DFT results

ZnTe (space group F-43m), 1/2[1-10](111) slip, in the shuffle set, with 10×10²⁰ free electrons per cm³
functional: HSE06 on r2SCAN geometries
remark: not checked against measurements
unstable stacking fault energy (also relaxed sideways): 374 mJ/m²

polar o-ZrO<sub>2</sub> with 3.12% of the cations replaced by Mg and 1.56% of the O sites left vacant as compensation, (111) film at +2% biaxial strain, one quasi-random Zr31MgO63 cell, uniform polarization reversal through the tetragonal structure
functional: r2SCAN+rVV10
remark: this method missed its lab check; real films switch at far lower fields
intrinsic coercive field from the path's steepest slope (forward): 6.4 MV/cm
intrinsic coercive field from the path's steepest slope (backward): 3.7 MV/cm

transition state of the gas-phase reaction C6H5NH2 + Si(O)(OSiH3)2 → Si(OH)(OSiH3)2(NHC6H5), singlet path; second reactant: a molecular model of a silanone, which is an Si=O; surface modeled: silica
functional: ωB97X-D3(BJ)
H-N distance (breaking bond): 1.24 Å
H-N Mayer bond order (breaking bond): 0.49
H-O distance (forming bond): 1.38 Å
H-O Mayer bond order (forming bond): 0.36
Si-N distance (forming bond): 1.87 Å
Si-N Mayer bond order (forming bond): 0.80

Ni/Si-terminated NiSi(111) with adsorbed CH<sub>3</sub>C(O)CHC(CH<sub>2</sub>)O
functional: rev-vdW-DF2
shortest bond from adsorbate C to surface Si: 2.04 Å
shortest bond from adsorbate O to surface Si: 1.70 Å
longest C-C bond length within the adsorbate: 1.56 Å
longest C-O bond length within the adsorbate: 1.46 Å

indium gallium oxide (amorphous, 1 In per 2 Ga), In atom (bonded to 6 O; 2.63 Å from the defect) at interstitial H (charge +1; as a hydroxyl; nearest metals Ga at 2.4 Å, Ga at 2.5 Å, In at 2.6 Å, In at 2.9 Å and In at 3.1 Å)
functional: HSE06 on r2SCAN geometries
remark: such values missed their lab check, which had only other elements; a learned potential made the glass
quadrupole coupling C_Q of ¹¹⁵In: 220 MHz

amorphous In-Zn oxide (In:Zn = 5:1), In atom (bonded to 6 O at 2.03 to 2.46 Å), defect-free, quenched sample 2
functional: r²SCAN
remark: such values missed their lab check, which had only other elements; a learned potential made the glass
quadrupole coupling C_Q of ¹¹⁵In: -344 MHz
field-gradient asymmetry η: 0.19

the gas-phase reaction CH3C(CH2)NC(CH3)NC(CH3)CH3 → CH3C(CH2)NCNC(CH3)CH3 + CH3
functional: r2SCAN+rVV10//PBE0-D3(BJ)
remark: not checked against measurements
reaction enthalpy at 298 K: 295.9 kJ/mol

Ti<sub>5</sub>Al<sub>2</sub>C<sub>3</sub> MAX phase, r2SCAN structure
functional: r2SCAN + Boltzmann transport with a constant mean free path
remark: not checked against measurements
transverse orbital magnetoresistance Δρ/ρ (averaged over three axes, with field times mean free path at 100 T nm): 3.0 %
transverse orbital magnetoresistance Δρ/ρ (averaged over three axes, with field times mean free path at 1000 T nm): 92 %
longitudinal orbital magnetoresistance Δρ/ρ (averaged over three axes, with field times mean free path at 100 T nm): 1.5 %
longitudinal orbital magnetoresistance Δρ/ρ (averaged over three axes, with field times mean free path at 1000 T nm): 20 %

bare tungsten(110), reaction WCl5 → WCl4* + Cl* at a full inhibitor layer of bis(dimethylamino)dimethylsilane (bound by SiMe2(NMe2)2 → SiC4H12N* + C2H6N*; 1.3 per nm²), 1.48 nm² cell, gas at 10 Pa
functional: transition-state theory on optB88-vdW//r2SCAN+rVV10
remark: not checked against measurements; from a constrained structure, not a true saddle; the rate leaves out the wait in a deeper state, so may be far too fast; the top may be a constrained point on the way into the layer; with estimated vibrations
log10 of the reverse rate constant in s⁻¹ (400 °C): -3.4
log10 of the reaction probability per collision (400 °C): 0.0

bond-switch-generated a-SiO<sub>2</sub> of normal density, reaction Si-O + H2O → Si-OH + H-O of one molecule with one Si-O bond, at one 1.62 Å bond picked as typical, with the attacked Si bonded to 4 O, and the leaving O to 2 Si at an angle of 157° to the bond
functional: r2SCAN on r2SCAN+rVV10 geometries
remark: barely checked against measurements; the glass is a bond-switching model; probably about 0.2 eV too low, to judge by coupled cluster on molecules
transition-state energy (relative to the free gas and the empty glass): 1.79 eV
activation barrier (from the molecule's lowest state beside the bond): 2.00 eV

diffusion of the Si self-interstitial along the coincidence interface of Si-terminated CoSi2(111) with N-terminated WC-type TaN(0001), matched at 7:12 surface cells, rotated by 10.9°, TaN strained by -2.2% and -2.2%
functional: r²SCAN
remark: this method missed its lab check; an idealized interface; a path might leave an antisite behind; the defect's lowest form includes an antisite, and might come apart; a lower structure may exist; the clean interface may be only metastable
migration barrier in the easiest direction minus the bulk's: -0.83 eV
migration barrier in the easiest direction minus the bulk's, plus the segregation energy: -2.95 eV

gas-phase dissociation 1-C4F8⁻ → CF2CFCF2 + CF3⁻, parent molecule: octafluoro-1-butene
functional: ωB97M-V//ωB97X-D3(BJ)
remark: not checked against measurements
dissociation energy at 0 K: 2.29 eV

the gas-phase reaction BiH2(NiPr2) → BiH2(NHiPr) + propene
functional: PBE0-D3(BJ)
magnitude of the transition state's imaginary frequency: 1329 cm-1
C-H distance in the transition state (breaking bond): 1.622 Å
N-C distance in the transition state (breaking bond): 1.598 Å
N-H distance in the transition state (forming bond): 1.172 Å

an O vacancy near the interface of SiO2 on Si3N4, 0.4 Å into the amorphous Si3N4 from interface 2, at a site bonded to 2 Si
functional: HSE
remark: one site in one model
net spin moment (charge state +2): 0.00 μB
shortest distance across the vacancy, Si-Si (charge state +2): 4.87 Å

bixbyite In2O3 (space group Ia-3), Ge on In's site next to N on O's site, charge +1, spin 1/2, on the In site with 6 O at a mean 2.18 Å, about C1 symmetry, nucleus: In with 5 O at 2.14 to 2.22 Å and 1 N at 2.21 Å, 2.21 Å from the atom with the most spin
functional: r2SCAN on HSE06 geometries
remark: this charge is never the stable one
quadrupole coupling eQVzz/h of ¹¹⁵In: 127 MHz
net spin on the atom (in its Voronoi cell): -0.006 electrons

rearranged OH-terminated amorphous Al<sub>2</sub>O<sub>3</sub> with 3.6 OH/nm² replaced by Cl, reaction OH(surface) + 1/2 Cl2(g) → Cl(surface) + 1/2 O2(g) + 1/2 H2(g), 1.11 nm² cell
functional: r2SCAN+rVV10
remark: not checked against measurements; a rebuilt layer, which a real surface needn't reach; one patch of a glass that a learned potential made
mean reaction energy (from zero up to this coverage): 1.42 eV

reaction Co(O)H<sub>2</sub>(g) + e⁻ → Co(O)H⁻(g) + H(g)
functional: PBE0-D3(BJ)//ωB97X-D3(BJ)
remark: not checked against measurements; the double hybrid and the other functionals disagree; a species has a lower, rearranged form; the neutral has a lower form
thermochemical threshold energy at 0 K: -0.94 eV

hydroxylated HfO<sub>2</sub>(-111) in the monoclinic phase, with terminal OH at 2.3 per nm², bridging OH at 2.3 per nm² and H<sub>2</sub>O at 2.3 per nm², etch step *Hf + *OH + HF(g) + HF(g) → *Hf-F + HF(g) + H2O(g) (HF turning OH into H2O, with a second HF as the proton's relay), 1.31 nm² cell
functional: RPBE//r2SCAN+rVV10
remark: not checked against measurements; a barrierless path may exist; a better way to the gas may need less; a higher saddle may lie on the way; a lower path may exist; the saddle covers only a later part of the step
overall barrier (largest rise from any state to a later one, desorption included): 1.00 eV

Al (space group Fm-3m), vacancy-mediated jump of one Ti solute atom into an adjacent vacant Al site, 2.83 Å jump with fractional vector 0, 0.5, 0.5
functional: GGA-PBEsol
remark: not checked against measurements
energy barrier: 1.23 eV

InGaZnO<sub>4</sub> (space group P2/m), oxygen–zinc divacancy (V<sub>O</sub>–V<sub>Zn</sub>), Ga and Zn ordered in rows, charge 0, on the O site with 2 Ga at 1.88 to 2.15 Å and 2 Zn at 1.97 Å, atom: Zn with 4 O at 1.92 to 2.13 Å, 2.2 Å from the defect
functional: HSE06 ΔSCF on r2SCAN geometries
remark: such values missed their lab check, which had only other elements
core-level Zn 2p binding-energy shift (relative to the perfect crystal): 0.97 eV

the reaction CNH* → NH* + C* on Al-terminated θ-CuAl2(001)
functional: harmonic transition-state theory on RPBE//rev-vdW-DF2
log10 of the forward rate constant in s⁻¹ (200 °C): 3.3
log10 of the forward rate constant in s⁻¹ (300 °C): 5.0
log10 of the forward rate constant in s⁻¹ (400 °C): 6.3
log10 of the backward rate constant in s⁻¹ (300 °C, per site at unit coverages): -7.5

Ir (space group Fm-3m), in shear on (001) along [100], other stresses relaxed
functional: r²SCAN
true shear stress (at 1.4% shear strain): 3.88 GPa
true shear stress (at 3.5% shear strain): 9.55 GPa
true shear stress (at 7% shear strain): 18.1 GPa
true shear stress (at 10.5% shear strain): 24.7 GPa

A-La<sub>2</sub>O<sub>3</sub>, substitutional C impurity at the O site, on the 1a site with 6 La + 6 O neighbours at a mean 2.94 Å
functional: HSE
distance from the C atom to its nearest neighbour, O (charge +1): 1.43 Å
displacement of the C atom from the lattice site (charge +1): 0.18 Å
distance from the C atom to its nearest neighbour, La (charge -1): 2.73 Å
displacement of the C atom from the lattice site (charge -1): 0.00 Å
distance from the C atom to its nearest neighbour, La (charge -2): 2.67 Å
displacement of the C atom from the lattice site (charge -2): 0.00 Å

V_N near the Si<sub>3</sub>N<sub>4</sub>/Al<sub>0.25</sub>Ga<sub>0.75</sub>N interface on the polar faces of Al<sub>0.25</sub>Ga<sub>0.75</sub>N, 5.3 Å into the amorphous Si3N4 from interface 2, the N face, (000-1), of Al0.25Ga0.75N against Si3N4, at a site bonded to 3 Si
functional: r²SCAN
remark: one site in one model; shallow levels aren't counted; includes a wider rearrangement of the stack
stable charge with the Fermi level at the VBM of Al0.25Ga0.75N: 3 e
stable charge with the Fermi level at the CBM of Al0.25Ga0.75N: 1 e

isolated neutral Nb–I diatomic system, lowest electronic state found, classical scattering by the repulsive part of the potential, by centre-of-mass energy
functional: scalar-relativistic MP2
remark: not checked against measurements
momentum-transfer cross section (at 100 eV): 5.68 Å²
momentum-transfer cross section (at 300 eV): 3.55 Å²
momentum-transfer cross section (at 1000 eV): 1.92 Å²
momentum-transfer cross section (at 3000 eV): 1.04 Å²

gaseous SiMe2(OMe)2, name: dimethoxydimethylsilane
functional: binary-encounter-Bethe (BEB) theory on Hartree-Fock orbitals with an ωB97M-V threshold
remark: not checked against measurements
total electron-impact ionization cross section at 12 eV: 0.228 Å²
total electron-impact ionization cross section at 15 eV: 1.25 Å²
total electron-impact ionization cross section at 20 eV: 4.69 Å²
total electron-impact ionization cross section at 30 eV: 10.3 Å²
total electron-impact ionization cross section at 50 eV: 15.3 Å²
total electron-impact ionization cross section at 70 eV: 16.7 Å²

Si<sub>2</sub>Cl<sub>6</sub> adsorbed on hydroxylated wurtzite ZnO(10-10), with 3.0 terminal OH, 3.0 bridging OH and 3.0 H<sub>2</sub>O per nm², coverage 0.75 per nm², intact
functional: rev-vdW-DF2//r2SCAN+rVV10
remark: not checked against measurements; at best metastable, as a reacted form is lower in r2SCAN+rVV10; a bond of the surface opens
adsorption energy (negative if bound): -0.97 eV

bare Si(100) p(2×2) surface with tilted dimers, Cl atom (bonded to Al, and to Si of the surface; one of 2 alike) of intact adsorbed AlCl3, coverage 0.85 per nm²
functional: PBEsol ΔSCF on r2SCAN+rVV10 geometries
remark: its lab check passed, but had no case like this
core-level Cl 2p3/2 binding energy (from the vacuum level of the adsorbate-free surface, calibrated to one measured line): 204.76 eV

SiBr<sub>3</sub>CH<sub>3</sub>(ads) → SiBr<sub>2</sub>CH<sub>3</sub>(ads) + Br(ads) on Si-terminated tetragonal WSi<sub>2</sub>(112)
functional: r2SCAN+rVV10//rev-vdW-DF2
remark: not checked against measurements
reaction energy (each species adsorbed separately): -1.64 eV

H<sub>2</sub>_ads + I_ads -> HI_ads + H_ads on t-MoSi<sub>2</sub>(112) (Si-terminated)
functional: harmonic transition-state theory on rev-vdW-DF2
remark: this method missed its lab check on barriers
log10 of the forward rate constant in s⁻¹ (200 °C, per site at unit coverages): 1.0
log10 of the forward rate constant in s⁻¹ (300 °C, per site at unit coverages): 2.4
log10 of the forward rate constant in s⁻¹ (400 °C, per site at unit coverages): 3.4
log10 of the backward rate constant in s⁻¹ (300 °C, per site at unit coverages): 11.8

an O vacancy with added H near the interface of amorphous SiO2 on amorphous InGaZnO4 (model 2), 6.4 Å into the amorphous InGaZnO4 from interface 2
functional: r²SCAN
remark: one site in one model; one charge is only metastable; the glass itself may hold the carrier; the passivant doesn't stay bonded at the defect; includes a wider rearrangement of the stack; the same calculation in HSE06 missed its lab check
transition level above valence band of amorphous InGaZnO4 (+3/+1): 2.02 eV

the gas-phase ion-pair formation e⁻ + Rh(C5Me5)(cod) → Rh(cod)⁺ + C5Me5⁻ + e⁻, cod: 1,5-cyclooctadiene
functional: PBE0-D3(BJ)//ωB97X-D3(BJ)
remark: not checked against measurements
thermochemical threshold energy at 0 K: 8.55 eV